HfFe5Sn2Ge2 (space group Cm) by PBE => average of the 11 shortest interatomic distances from the Hf site 2.715 Å
HfPtPd2Ge2 (space group P2/m) by PBE => average of the 11 shortest interatomic distances from the Hf site 2.899 Å